According to DFT-HSE06, V_O–Al_Hf in monoclinic HfO2 (P21/c, No. 14) (charge 0, spin 1/2, on the O site with 3 Hf at a mean 2.08 Å, about C1 symmetry, nucleus: O with 3 Hf at 2.06 to 2.10 Å, 2.1 Å from the atom with the most spin) has a p contribution to the site's PAW-sphere spin magnetisation of 0.008 electrons.
At the RPBE level, a single Mo adatom on Nb(110) (remark: the same calculation in r2SCAN+rVV10 missed its lab check on metal adatoms) shows an adsorption energy relative to the free atom (negative = bound) of -4.254 eV.
According to HSE06-D3(BJ)//r2SCAN+rVV10, the reaction SiH2Cl* → SiH2* + Cl* (decomposition of an adsorbed fragment; the group's Cl moves to a surface Si atom that is three or more bonds from its site, and its Si atom bonds to a surface Si atom that is two bonds from its site) at the two atoms of one dimer (Si-SiH2Cl and Si-Cl) on otherwise clean Si(001)-(2×1) with one Ge substituent in the nearest equivalent top site unbonded to the site (surface cell area 2.36 nm²) (remark: not checked against measurements; the path was followed in a higher electronic state) has a ΔrE of -0.60 eV.
At the r2SCAN+rVV10 level, a surface N atom (bonded to H and Si, and to Hf of the adsorbate; level with the adsorbate-free surface's top heavy atom) beside the adsorbed product of the step N-H* + N-HfCl3* → (N)2HfCl2* + HCl (earlier: HfCl4 binds at N-H and loses Cl as HCl) on β-Si3N4(0001) slab terminated by 6.0 NH2 and 6.0 NH per square nanometer of surface (coverage 0.67 × 10¹⁴ cm⁻²) (remark: the product may have lower forms) shows a nitrogen–hydrogen bond length of 1.02 angstrom, a nitrogen–silicon bond length of 1.73 angstrom and a d(N–Hf_ads) of 2.05 angstrom.
At the RPBE level, oxygen at the coincidence interface joining Cu(111) to bcc Ta(110) (area per solute 0.78 nm², surface cell ratio 14:10, relative rotation 10.2°, residual Ta strain 3.1% / -2.7%) (remark: the same calculation in r2SCAN missed its lab check; an idealized interface, with no sites tried inside the Ta; the conductor would break within itself first) shows a Δ(2γ_int) per solute atom in the Rice-Wang model, solute on the Ta fracture surface (negative = embrittling) of -0.97 eV.
According to ωB97M-V//PBE0-D3(BJ), the gas-phase reaction SiH3(NEt2) → SiH(NEt2) + H2 has a reaction enthalpy ΔHr at T = 298 K of 144.8 kJ mol⁻¹, a Gibbs free energy of reaction at 298 K and 1 bar of 111 kJ mol⁻¹, a Gibbs free energy of reaction at 500 K and 1 bar of 87 kJ mol⁻¹ and a Gibbs free energy of reaction at 700 K and 1 bar of 62 kJ mol⁻¹.
At the harmonic transition-state theory on optB88-vdW//rev-vdW-DF2 level, the reaction Hf(N(CH3)2)(NH3)* → Hf(N(CH3)2)(NH2)* + H* on Hf/N-terminated HfN(100) (remark: the same calculation in rev-vdW-DF2 missed its lab check on barriers; the program warned about an electronic state; the barrier may be too low, as DFT didn't follow the whole path) shows a log₁₀ of the forward rate constant kf (s⁻¹) at 200 °C of 11.2, a log₁₀ of the forward rate constant kf (s⁻¹) at 300 °C of 11.4, a log₁₀ of the forward rate constant kf (s⁻¹) at 400 °C of 11.5 and a log10 of the reverse rate constant in s⁻¹ at 300 °C, per site at unit coverages of -5.0.
According to harmonic transition-state theory on RPBE//rev-vdW-DF2, the reaction Rh(acac)3* → Rh(acac)2* + acac* on Si-terminated MnP-type RhSi(011) (axes b < a < c) (acac: acetylacetonate) (remark: the path may rise further; only an estimate, as no saddle converged; the reactant is unbound in this method, so this means little) has a log₁₀ of the forward rate constant kf (s⁻¹) at 200 °C of 11.6, a log₁₀ of the forward rate constant kf (s⁻¹) at 300 °C of 12.0 and a log₁₀ of the forward rate constant kf (s⁻¹) at 400 °C of 12.4.